{"compound": "ordered TiS0.25Se1.75", "space_group": "No. 156", "method": "rVV10", "stiffness matrix element C33 [GPa]": 43.43, "stiffness matrix element C44 [GPa]": 13.19, "Poisson's ratio (Voigt–Reuss–Hill average)": 0.251}
{"compound": "calcium chromate(VI)", "space_group": "No. 141", "method": "DFT (PBEsol)", "stiffness matrix element C33 [GPa]": 187.7, "stiffness matrix element C44 [GPa]": 32.39, "Poisson's ratio (Voigt–Reuss–Hill average)": 0.332, "aggregate compressional wave velocity VP [km/s]": 6.054, "transverse elastic wave velocity in the polycrystal [km/s]": 3.038, "Debye characteristic temperature from elastic data [K]": 425.6}